Computed values

Task: estimate the OFR2 result for Nb2GaSb3 (No. 115).
Answer: volume 20 Å³ per atom

Q: What does DD-RSH-CAM give for ordered Mg0.5Cd0.5S0.5Se0.5 (No. 25) ((010) plane strained biaxially by +0.8%)?
A: The calculated VBM–CBM gap is 3.1 eV.

Q: What does SOGGA give for SnSbAsO6 (No. 149)?
A: The calculated VBM–CBM gap is 1.1 eV.

Q: What does BEEF-vdW give for Co4Si (No. 87) (-1% uniaxial strain parallel to [001])?
A: The density of states N(E) averaged over approximately E_F ± 0.2 eV is 1.306 states/eV per atom, the spin polarization near the Fermi level is -61.51 % and the highest spin magnetic moment among all atomic sites is 1.241 Bohr magnetons.